Relaxed structures from a DFT study of these cases:
- an O vacancy with 2 Al in place of 2 Hf beside it near the interface of amorphous HfO2 on amorphous InGaZnO4
- an O vacancy near the interface of amorphous HfO2 on amorphous InGaZnO4

They can include metastable forms and reference structures, such as a clean host or a free molecule. Learned potentials proposed many of the starting structures, and made any amorphous part.

A periodic cell (Al2Ga20Hf38In20O159Zn20), relaxed in r2SCAN:
259
Lattice="11 0 0 0 11 0 0 0 26.3517" pbc="T T T"
O 7.967 1.136 0.068
O 6.048 8.499 0.11
O 4.352 5.824 0.319
In 1.678 9.435 0.282
O 5.182 0.211 0.49
O 3.417 8.396 0.611
Ga 0.805 4.372 0.728
O 10.311 5.62 0.752
Zn 5.134 2.132 1.035
In 9.639 2.097 0.981
O 0.16 7.97 1.181
O 7.181 5.518 1.543
O 7.683 9.862 1.503
Zn 6.872 7.537 1.618
In 4.826 9.675 1.821
In 1.883 1.124 1.999
O 0.629 2.835 1.971
O 1.776 5.419 1.994
In 3.582 6.696 2.026
In 9.666 9.451 1.952
O 0.716 10.335 1.954
Zn 7.236 0.672 2.06
Ga 8.986 5.578 2.133
O 3.604 2.309 2.324
O 6.551 2.522 2.354
O 8.655 7.464 2.401
O 9.171 3.75 2.595
Ga 0.651 6.839 2.598
Zn 6.165 4.34 2.725
O 9.155 0.998 2.824
O 5.231 7.833 2.796
O 3.219 10.601 2.867
Zn 2.985 3.988 3.025
O 2.037 7.886 3.148
O 4.566 5.14 3.326
O 5.852 10.947 3.364
O 10.391 5.962 3.635
Ga 1.723 9.693 3.62
Zn 4.27 1.096 3.819
Zn 8.092 2.522 3.791
In 10.971 3.839 3.81
O 10.086 9.243 4.023
O 1.15 0.603 4.203
O 1.844 4.015 4.588
O 7.388 5.86 4.585
In 8.842 7.555 4.623
In 10.081 0.292 4.698
In 5.433 6.888 4.703
Ga 6.589 10.233 4.897
O 6.938 8.47 5.035
O 10.072 2.624 5.239
O 6.846 3.03 5.159
O 3.381 6.439 5.236
O 8.038 0.345 5.414
O 2.192 9.441 5.408
O 3.66 2.099 5.496
In 3.394 4.385 5.909
Ga 7.091 4.649 5.945
Zn 5.456 1.965 6.126
O 5.339 10.941 6.058
In 1.947 0.525 6.182
Ga 2.757 7.865 6.164
O 5.384 5.183 6.486
O 9.611 7.486 6.612
O 10.903 10.64 6.604
O 4.521 8.233 6.783
Ga 10.543 3.094 6.968
Zn 0.062 8.738 7.075
Ga 7.883 0.907 7.158
O 8.17 4.818 7.433
Ga 4.607 9.949 7.435
O 10.868 4.815 7.512
O 1.559 7.48 7.494
O 0.905 1.903 7.569
O 6.511 2.004 7.737
Zn 5.325 6.739 7.724
Ga 9.492 6.1 7.8
O 2.907 10.579 7.838
O 9.203 2.13 7.863
O 2.876 4.247 7.965
Zn 1.48 5.671 8.246
O 8.487 10.572 8.25
In 10.418 0.428 8.584
O 6.973 7.121 8.683
O 5.764 10.234 8.798
Zn 2.07 2.521 8.947
In 7.719 3.389 8.958
O 0.315 9.546 9.102
In 7.434 9.038 9.157
O 4.029 2.267 9.308
O 4.293 6.16 9.304
Zn 5.623 1.085 9.371
Ga 4.249 4.204 9.391
Ga 2.169 9.831 9.442
O 9.91 6.82 9.531
O 3.681 8.789 9.835
O 6.07 4.308 10.005
O 1.687 5.843 10.206
O 2.16 0.391 10.439
O 7.151 1.868 10.374
O 8.999 4.103 10.443
Ga 3.014 7.112 10.446
O 0.948 2.945 10.545
In 6.102 6.417 10.54
Ga 10.632 8.381 10.536
O 10.043 1.004 10.618
O 8.902 9.325 10.708
O 1.508 8.323 11.005
O 3.456 3.954 11.115
Ga 9.37 5.819 11.058
O 6.234 8.581 11.144
Ga 4.699 9.616 11.194
O 5.138 0.364 11.289
In 8.188 0.418 11.389
In 3.567 1.708 11.384
Ga 1.503 4.448 11.379
Zn 0.683 0.507 11.605
O 7.75 6.325 11.749
In 10.05 2.877 11.789
Zn 6.757 3.213 11.843
O 4.258 6.597 11.919
O 10.074 7.449 12.212
O 10.743 4.965 12.262
In 8.039 8.432 12.47
Ga 3.858 4.948 12.73
O 3.647 9.19 12.745
O 0.364 9.942 12.695
O 8.231 2.242 12.844
Ga 1.737 8.713 12.871
O 5.376 3.889 13.033
O 0.349 1.82 13.135
O 2.168 4.151 13.189
O 7.908 10.534 13.19
O 3.147 1.136 13.369
Al 10.891 6.371 13.412
Zn 5.098 7.641 13.493
O 1.554 6.949 13.568
O 6.919 7.883 14.062
Zn 10.961 10.958 14.193
Hf 1.946 2.467 14.269
Zn 3.463 10.403 14.312
O 4.089 5.732 14.535
Hf 7.81 1.061 14.677
O 9.985 6.302 14.923
O 1.909 9.053 14.883
Hf 5.36 4.201 15.046
O 7.192 4.982 14.985
O 6.103 2.297 15.124
Zn 8.035 6.774 15.137
O 4.557 8.2 15.274
O 9.539 0.362 15.355
Hf 2.741 7.196 15.425
O 1.165 0.463 15.691
O 3.566 3.061 15.687
O 0.823 2.944 15.789
O 8.734 2.648 15.898
O 6.654 10.907 15.872
O 4.111 10.702 16.056
O 1.566 5.737 16.242
Al 7.856 4.078 16.374
Hf 4.974 1.383 16.559
Hf 5.761 9.189 16.562
Hf 10.483 1.649 16.692
O 7.592 8.097 16.778
Hf 1.251 9.757 16.847
Hf 10.681 6.073 16.896
O 10.725 8.157 17.042
O 6.178 4.27 17.221
O 8.614 5.424 17.228
O 2.625 8.163 17.198
Hf 2.084 3.619 17.388
O -0.001 4.173 17.609
O 10.581 10.726 17.764
O 5.228 7.544 17.852
O 6.173 1.595 18.094
O 3.727 2.384 18.13
Hf 9.086 8.903 18.11
Hf 6.783 6.35 18.191
O 2.403 10.467 18.28
O 9.458 2.051 18.395
O 1.223 2.111 18.462
O 5.257 10.03 18.465
O 8.056 10.514 18.597
O 2.559 5.024 18.735
Hf 3.635 8.694 18.982
O 10.642 6.127 19.145
Hf 5.414 3.306 19.178
O 8.174 7.388 19.22
Hf 10.139 3.778 19.366
Hf 2.692 0.996 19.608
O 5.815 5.404 19.61
Hf 9.764 0.463 19.666
O 1.757 7.975 19.706
Hf 6.438 0.301 19.759
O 10.095 9.159 19.887
Hf 1.496 5.959 20.104
O 6.973 2.619 20.231
O 8.617 4.788 20.175
O 4.689 1.36 20.312
O 0.659 0.297 20.563
O 4.347 7.697 20.601
O 3.114 10.077 20.592
O 0.556 4.17 20.747
O 9.87 2.267 20.81
O 4.362 3.853 20.809
Hf 9.344 6.639 20.818
O 8.207 0.254 20.967
Hf 0.866 9.258 21.032
O 2.405 2.104 21.356
O 6.098 9.95 21.43
Hf 4.696 5.8 21.518
O 0.17 7.118 21.642
Hf 7.733 3.675 21.765
O 2.581 5.983 21.823
Hf 0.538 2.325 21.925
O 8.119 7.846 21.867
O 6.566 5.304 22.178
Hf 4.261 9.323 22.221
Hf 4.255 2.42 22.32
Hf 8.001 9.806 22.379
O 10.178 9.648 22.539
O 9.003 5.422 22.62
O 2.153 8.74 22.573
O 4.16 0.334 22.829
O 6.313 2.562 22.895
O 5.13 7.453 23.027
O 8.916 2.84 23.232
O 4.187 4.365 23.186
Hf 1.587 6.966 23.294
O 0.693 0.866 23.47
Hf 7.28 6.771 23.48
O 0.557 3.472 23.561
O 8.572 0.128 24.019
O 7.246 8.815 24.07
O 3.301 2.2 24.308
Hf 9.755 4.462 24.32
Hf 10.474 10.45 24.374
Hf 7.475 2.004 24.517
O 0.165 6.076 24.498
O 4.043 9.367 24.452
O 6.182 0.396 24.603
O 2.993 6.419 24.59
O 5.962 5.971 24.845
Hf 4.184 0.326 24.878
O 0.662 8.708 24.905
Hf 1.252 2.094 25.043
O 8.63 6.417 25.008
Hf 3.934 4.415 25.142
Hf 4.617 7.506 25.228
O 8.171 3.735 25.424
O 5.47 3.212 25.814
Hf 10.231 7.321 25.788
Hf 7.329 10.061 25.773
O 10.699 3.319 25.909
O 9.316 9.243 25.855
O 10.866 0.774 25.951
O 2.221 3.757 26.041
O 2.432 0.471 26.166
Zn 6.753 4.8 26.169

A periodic cell (Al2Ga20Hf38In20O159Zn20, charge +1, net moment 1 μB), relaxed in r2SCAN:
259
Lattice="11 0 0 0 11 0 0 0 26.3517" pbc="T T T"
O 7.99 1.131 0.042
O 6.061 8.514 0.104
O 4.339 5.848 0.324
In 1.686 9.437 0.269
O 5.197 0.217 0.497
O 3.426 8.409 0.62
Ga 0.804 4.359 0.735
O 10.333 5.622 0.76
Zn 5.132 2.132 1.032
In 9.665 2.068 0.977
O 0.178 7.975 1.171
O 7.202 5.517 1.509
O 7.713 9.862 1.489
Zn 6.887 7.532 1.598
In 4.836 9.674 1.819
In 9.689 9.454 1.948
Zn 7.241 0.673 2.026
In 1.906 1.116 2.002
O 0.642 2.821 1.974
O 1.781 5.404 2.008
In 3.584 6.704 2.041
O 0.735 10.333 1.954
Ga 8.994 5.572 2.126
O 3.618 2.305 2.333
O 6.56 2.519 2.35
O 8.673 7.463 2.382
O 9.193 3.751 2.587
Ga 0.658 6.836 2.586
Zn 6.16 4.343 2.658
O 9.16 0.995 2.817
O 5.253 7.83 2.787
O 3.239 10.588 2.893
Zn 3 3.987 3.028
O 2.042 7.878 3.157
O 4.585 5.134 3.316
O 5.883 10.943 3.359
O 10.403 5.967 3.637
Ga 1.724 9.684 3.622
Zn 4.305 1.093 3.802
Zn 8.099 2.538 3.757
In 10.998 3.849 3.803
O 10.126 9.245 4.021
O 1.171 0.609 4.19
O 1.873 4 4.606
O 7.42 5.848 4.552
In 8.871 7.548 4.593
In 10.106 0.316 4.679
In 5.474 6.876 4.685
Ga 6.651 10.219 4.866
O 6.972 8.453 5.023
O 10.107 2.627 5.226
O 6.888 3.006 5.169
O 3.426 6.443 5.216
O 8.095 0.301 5.433
O 2.143 9.424 5.434
O 3.686 2.07 5.494
In 3.425 4.399 5.913
Ga 7.118 4.645 5.912
In 1.989 0.579 6.145
Zn 5.492 1.955 6.101
O 5.45 10.929 6.072
Ga 2.797 7.857 6.151
O 5.421 5.186 6.483
O 9.655 7.501 6.581
O 10.925 10.675 6.596
O 4.547 8.22 6.803
Zn 0.149 8.76 6.905
Ga 10.561 3.095 6.954
Ga 7.909 0.864 7.167
O 8.223 4.811 7.385
Ga 4.695 9.941 7.409
O 10.927 4.811 7.504
O 1.567 7.47 7.45
O 0.939 1.921 7.565
O 6.526 1.966 7.73
Ga 9.556 6.085 7.716
O 9.224 2.108 7.831
Zn 5.338 6.715 7.761
O 3.019 10.661 7.776
O 2.926 4.298 7.977
Zn 1.539 5.703 8.265
O 8.502 10.572 8.337
In 10.463 0.442 8.566
O 7.021 7.09 8.699
Zn 2.106 2.591 8.913
In 7.711 3.382 8.898
O 5.734 10.185 8.878
O 0.455 9.566 9.046
In 7.47 9.008 9.206
O 4.045 2.336 9.322
Ga 2.273 9.966 9.33
Zn 5.619 1.106 9.351
O 4.317 6.205 9.384
Ga 4.279 4.263 9.461
O 10.005 6.807 9.505
O 3.555 8.801 9.945
O 6.133 4.346 10.021
O 1.748 5.815 10.235
O 7.189 1.875 10.338
O 9.154 4.008 10.252
Ga 10.709 8.42 10.334
O 2.141 0.437 10.406
O 10.082 0.953 10.605
O 1.044 2.93 10.583
In 6.113 6.466 10.568
Ga 2.941 7.17 10.657
O 9.027 9.166 10.761
Ga 9.482 5.673 10.88
O 6.342 8.588 11.093
Ga 4.806 9.675 11.133
O 5.161 0.458 11.237
O 3.567 3.958 11.233
O 1.282 8.167 11.3
In 8.209 0.421 11.379
In 3.532 1.728 11.378
Ga 1.607 4.425 11.424
Zn 0.738 0.456 11.652
In 10.085 2.826 11.714
O 7.93 6.221 11.702
Zn 6.694 3.148 11.807
O 4.198 6.607 12.014
O 10.721 4.976 12.172
In 8.225 8.492 12.664
O 3.935 9.299 12.709
O 0.068 10.065 12.737
O 8.219 2.207 12.793
Ga 3.911 4.959 12.886
O 10.108 7.547 13.032
O 5.659 4.244 13.057
Ga 0.883 8.462 13.146
O 0.267 1.869 13.178
O 2.163 4.099 13.239
O 7.857 10.536 13.181
O 3.034 1.155 13.327
Zn 7.181 5.735 13.443
Zn 5.044 7.92 13.433
Al 10.835 6.035 13.62
O 1.451 6.716 13.832
O 6.851 7.566 13.836
Zn 10.714 0.123 14.202
Zn 3.33 10.355 14.17
Hf 1.872 2.425 14.364
Hf 7.726 1.078 14.687
O 4.034 5.561 14.718
O 1.772 9.005 14.793
O 7.303 4.769 15.03
O 5.984 2.246 15.129
O 10.065 5.464 15.053
Hf 5.418 4.169 15.344
O 4.501 8.116 15.292
O 9.355 0.245 15.489
Hf 2.73 7.14 15.471
O 1.073 0.574 15.616
O 8.851 2.635 15.595
O 3.536 2.934 15.747
Al 8.822 4.394 15.848
O 0.812 3.072 15.936
O 6.489 10.904 15.856
O 3.884 10.663 15.984
O 1.596 5.68 16.512
Hf 4.872 1.27 16.569
Hf 5.606 9.204 16.602
Hf 10.389 1.688 16.686
Hf 1.223 9.847 16.789
O 7.36 8.232 16.936
O 10.6 8.198 16.913
Hf 10.731 6.181 16.985
O 8.471 5.743 17.09
O 2.509 8.23 17.169
O 10.023 4.187 17.285
O 5.696 4.545 17.302
Hf 2.221 3.633 17.407
O 10.596 10.766 17.749
O 5.034 7.594 17.93
O 6.087 1.681 18.087
Hf 6.636 6.416 18.148
Hf 8.956 8.905 18.059
O 3.603 2.295 18.211
O 2.304 10.546 18.284
O 9.34 1.962 18.377
O 5.122 10.163 18.412
O 0.933 2.538 18.483
O 8 10.532 18.613
O 2.637 4.963 18.844
O 10.74 5.957 19.041
Hf 3.548 8.708 18.999
Hf 5.356 3.383 19.172
O 8.194 7.34 19.195
Hf 10.185 3.672 19.309
Hf 9.744 0.418 19.655
Hf 2.721 0.939 19.729
O 5.856 5.477 19.7
O 1.724 7.943 19.705
Hf 6.429 0.394 19.76
O 10.06 9.17 19.835
O 6.921 2.644 20.212
O 8.677 4.73 20.157
Hf 1.529 5.9 20.172
O 4.666 1.362 20.377
O 0.67 0.294 20.547
O 4.304 7.731 20.628
O 3.125 10.093 20.59
O 9.88 2.232 20.76
O 4.364 3.873 20.839
O 0.525 4.181 20.803
Hf 9.32 6.589 20.795
O 8.186 0.281 20.977
Hf 0.798 9.237 21.02
O 2.388 2.127 21.388
O 6.091 9.953 21.408
Hf 4.716 5.829 21.549
O 0.15 7.091 21.598
Hf 7.738 3.678 21.739
O 8.121 7.814 21.845
Hf 0.508 2.338 21.938
O 2.596 5.99 21.871
O 6.575 5.283 22.217
Hf 4.268 9.313 22.228
Hf 7.983 9.781 22.341
Hf 4.262 2.437 22.351
O 2.13 8.756 22.543
O 10.186 9.626 22.506
O 9.001 5.418 22.612
O 4.157 0.335 22.837
O 6.332 2.546 22.889
O 5.144 7.456 23.027
O 8.969 2.821 23.167
O 4.202 4.373 23.214
Hf 1.582 6.996 23.315
O 0.691 0.863 23.467
Hf 7.298 6.759 23.491
O 0.575 3.471 23.581
O 8.591 0.111 23.983
O 7.263 8.812 24.05
O 3.308 2.195 24.324
Hf 9.773 4.448 24.294
O 4.041 9.364 24.45
Hf 10.486 10.433 24.351
Hf 7.529 1.963 24.462
O 0.162 6.073 24.484
O 6.197 0.389 24.599
O 2.983 6.448 24.6
Hf 4.198 0.323 24.88
O 5.971 5.995 24.862
O 0.677 8.69 24.886
Hf 1.261 2.082 25.047
O 8.639 6.404 25.016
Hf 3.922 4.429 25.166
Hf 4.622 7.512 25.242
O 8.164 3.718 25.345
Hf 10.239 7.311 25.785
O 9.332 9.232 25.83
Hf 7.351 10.053 25.761
O 10.879 0.744 25.94
O 5.441 3.251 25.854
O 10.69 3.304 25.913
O 2.213 3.751 26.049
Zn 6.775 4.779 26.137
O 2.446 0.466 26.172

A periodic cell (Al2Ga20Hf38In20O159Zn20, charge +2), relaxed in r2SCAN:
259
Lattice="11 0 0 0 11 0 0 0 26.3517" pbc="T T T"
O 7.955 1.105 0.092
O 6.075 8.484 0.102
O 4.376 5.804 0.324
In 1.706 9.409 0.258
O 5.22 0.196 0.485
O 3.445 8.373 0.602
Ga 0.84 4.368 0.728
O 10.348 5.613 0.756
Zn 5.167 2.127 1.009
In 9.645 2.111 0.967
O 0.198 7.962 1.16
O 7.201 5.491 1.543
O 7.666 9.852 1.534
Zn 6.91 7.516 1.594
In 4.855 9.646 1.8
In 9.697 9.468 1.915
O 0.744 10.323 1.925
Zn 7.245 0.666 2.044
In 1.898 1.115 1.954
O 0.667 2.842 1.977
O 1.805 5.404 2.016
In 3.611 6.676 2.038
Ga 9.012 5.55 2.116
O 3.632 2.294 2.276
O 8.695 7.451 2.349
O 6.567 2.476 2.385
O 9.197 3.731 2.595
Ga 0.678 6.844 2.579
Zn 6.215 4.314 2.75
O 9.178 0.964 2.779
O 5.273 7.809 2.772
O 3.249 10.589 2.815
Zn 3.027 3.956 3.003
O 2.063 7.885 3.14
O 4.604 5.099 3.361
O 5.876 10.921 3.398
O 10.423 5.963 3.627
Ga 1.759 9.693 3.586
Zn 4.296 1.079 3.746
Zn 8.165 2.494 3.837
In 0.036 3.854 3.796
O 10.138 9.222 3.99
O 1.178 0.61 4.152
O 7.44 5.831 4.54
O 1.927 3.974 4.606
In 8.907 7.526 4.573
In 10.142 0.284 4.654
In 5.514 6.898 4.678
Ga 6.721 10.219 4.869
O 7.016 8.449 4.997
O 10.084 2.652 5.191
O 6.851 3.017 5.167
O 3.455 6.539 5.185
O 8.145 0.366 5.363
O 2.268 9.495 5.38
O 3.695 1.904 5.457
In 3.432 4.531 5.884
Ga 7.118 4.651 5.918
In 2.004 0.579 6.122
Zn 5.455 1.975 6.12
Ga 2.838 7.938 6.153
O 5.779 10.929 6.307
O 5.427 5.242 6.465
O 9.649 7.481 6.58
O 10.956 10.64 6.572
O 4.585 8.269 6.834
Ga 10.509 3.089 6.94
Zn 0.117 8.737 6.942
Ga 7.78 0.817 7.126
O 8.213 4.802 7.393
O 1.586 7.491 7.412
O 0.902 1.921 7.535
O 10.913 4.802 7.503
Ga 4.739 9.968 7.484
Ga 9.54 6.075 7.728
O 6.475 2.012 7.771
O 9.165 2.077 7.785
Zn 5.347 6.741 7.779
O 3.046 10.671 7.775
O 2.931 4.336 7.937
Zn 1.526 5.726 8.24
O 8.456 10.539 8.271
In 10.412 0.431 8.515
O 7.029 7.094 8.716
Zn 2.073 2.651 8.842
In 7.723 3.366 8.911
O 0.422 9.546 9.022
O 5.686 10.194 9.04
In 7.476 9.005 9.238
O 3.997 2.362 9.301
Ga 2.244 9.963 9.298
Zn 5.595 1.171 9.4
O 4.324 6.213 9.392
Ga 4.28 4.278 9.456
O 9.989 6.804 9.512
O 3.52 8.799 9.93
O 6.135 4.335 10.019
O 9.184 3.998 10.239
O 1.732 5.839 10.211
Ga 10.698 8.414 10.336
O 2.086 0.403 10.398
O 7.183 1.857 10.368
O 10.076 0.956 10.568
O 1.101 2.926 10.586
In 6.116 6.451 10.583
Ga 2.927 7.183 10.661
O 9.022 9.174 10.771
Ga 9.474 5.665 10.891
Ga 4.826 9.714 11.031
O 6.336 8.573 11.121
O 5.07 0.526 11.234
O 3.564 4.001 11.223
In 3.402 1.769 11.347
O 1.259 8.177 11.322
In 8.241 0.424 11.414
Ga 1.605 4.456 11.415
Zn 0.692 0.383 11.644
In 10.112 2.821 11.708
O 7.923 6.199 11.718
Zn 6.684 3.139 11.838
O 4.177 6.642 12.028
O 10.725 4.969 12.172
In 8.217 8.5 12.688
O 4.004 9.368 12.673
O 8.237 2.212 12.799
O 10.973 10.043 12.755
Ga 3.908 4.976 12.889
O 10.072 7.516 13.048
O 5.651 4.26 13.054
O 0.274 1.849 13.161
O 2.162 4.098 13.227
Ga 0.823 8.448 13.163
O 7.824 10.536 13.194
O 2.998 1.131 13.306
Zn 5.055 7.968 13.398
Zn 7.207 5.732 13.478
Al 10.804 6.006 13.647
O 1.415 6.705 13.844
O 6.835 7.56 13.851
Zn 10.718 0.145 14.216
Zn 3.296 10.348 14.152
Hf 1.891 2.425 14.349
Hf 7.718 1.087 14.71
O 4.005 5.555 14.724
O 1.758 9.009 14.77
O 7.291 4.739 15.039
O 5.968 2.239 15.13
O 10.02 5.437 15.072
O 4.482 8.113 15.248
Hf 5.399 4.167 15.345
O 9.354 0.26 15.499
Hf 2.698 7.115 15.467
O 1.063 0.551 15.631
O 8.807 2.632 15.661
O 3.525 2.923 15.736
O 0.834 3.019 15.929
Al 8.785 4.39 15.935
O 3.922 10.657 15.942
O 6.505 10.911 15.879
O 1.549 5.685 16.51
Hf 4.877 1.27 16.583
Hf 5.586 9.204 16.581
Hf 10.373 1.707 16.715
Hf 1.174 9.827 16.79
O 10.595 8.19 16.919
O 7.362 8.275 16.95
Hf 10.658 6.153 17.007
O 8.436 5.703 17.151
O 2.506 8.24 17.15
O 10.174 4.085 17.282
O 5.668 4.542 17.29
Hf 2.201 3.62 17.411
O 10.558 10.753 17.768
O 5.035 7.618 17.898
O 6.104 1.697 18.09
Hf 6.709 6.439 18.111
Hf 8.968 8.944 18.067
O 3.623 2.311 18.195
O 2.288 10.549 18.258
O 9.343 1.966 18.423
O 5.097 10.194 18.382
O 1.001 2.458 18.535
O 7.989 10.549 18.652
O 2.62 4.965 18.831
Hf 3.533 8.731 18.965
Hf 5.369 3.41 19.145
O 10.721 5.957 19.064
O 8.214 7.37 19.203
Hf 10.191 3.685 19.313
Hf 9.728 0.429 19.698
Hf 2.683 0.974 19.693
O 5.879 5.493 19.672
O 1.718 7.954 19.697
Hf 6.419 0.413 19.771
O 10.066 9.19 19.858
O 6.904 2.638 20.227
O 8.684 4.728 20.171
Hf 1.53 5.908 20.163
O 4.64 1.353 20.369
O 0.657 0.317 20.566
O 4.298 7.74 20.6
O 3.081 10.096 20.579
O 9.852 2.263 20.808
O 4.365 3.88 20.81
O 0.544 4.179 20.797
Hf 9.325 6.592 20.799
O 8.168 0.305 21.015
Hf 0.813 9.252 21.024
O 2.392 2.133 21.385
O 6.082 9.948 21.405
Hf 4.736 5.824 21.516
O 0.155 7.096 21.605
Hf 7.76 3.658 21.741
Hf 0.515 2.344 21.935
O 2.611 5.999 21.855
O 8.125 7.819 21.856
O 6.585 5.272 22.201
Hf 4.259 9.313 22.208
Hf 4.261 2.434 22.32
Hf 7.981 9.789 22.359
O 10.169 9.651 22.523
O 9.003 5.419 22.631
O 2.133 8.748 22.552
O 4.144 0.326 22.826
O 6.324 2.544 22.895
O 5.155 7.447 23.009
O 8.925 2.836 23.235
O 4.206 4.37 23.185
Hf 1.586 6.982 23.304
O 0.688 0.867 23.473
Hf 7.307 6.748 23.478
O 0.562 3.476 23.58
O 8.566 0.116 24.029
O 7.266 8.803 24.064
O 3.321 2.203 24.312
Hf 9.768 4.45 24.325
O 4.051 9.35 24.44
Hf 10.474 10.455 24.367
Hf 7.47 2.001 24.506
O 0.161 6.08 24.49
O 6.181 0.383 24.593
O 2.994 6.427 24.6
O 5.965 5.958 24.839
Hf 4.185 0.315 24.862
O 0.655 8.703 24.889
Hf 1.262 2.093 25.04
O 8.628 6.392 25.034
Hf 3.958 4.401 25.136
Hf 4.625 7.495 25.222
O 8.203 3.696 25.457
O 5.511 3.196 25.792
Hf 10.235 7.312 25.791
Hf 7.332 10.054 25.758
O 10.724 3.319 25.918
O 9.322 9.247 25.892
O 10.867 0.778 25.95
O 2.246 3.75 26.042
O 2.442 0.453 26.146
Zn 6.781 4.796 26.154
